Calculated properties

Ag₂Al₁₃ (P1̄, #2) / r2SCAN / Ag-4d N(E_F) per eV per Ag atom: 0.083 / Al-3p N(E_F) per eV per Al atom: 0.25
ScTaN₂ (P6₃/mmc, #194) / r2SCAN / shear elastic modulus: 211 GPa / elastic modulus: 511 GPa / Poisson coefficient: 0.21 / crystallographic density D_x: 9.83 g/cm^3 / bulk modulus: 293 GPa / elastic anisotropy index Aᵁ: 0.01
LuY₃O₆ (C2, #5) / r2SCAN / ratio of bulk to shear moduli (K/G): 2.24 / longitudinal elastic wave velocity (v_l): 6.32 km s⁻¹ / sound velocity v_T (shear mode): 3.34 km s⁻¹ / average speed of sound: 3.74 km s⁻¹ / characteristic Debye temperature Θ: 455 K / theoretical minimum κ_L: 1.2 W m-1 K-1
BaCaAgAu (Amm2, #38) / r2SCAN / spectral position of the reflectivity minimum: 520 nm / reflectance at the dip: 47 %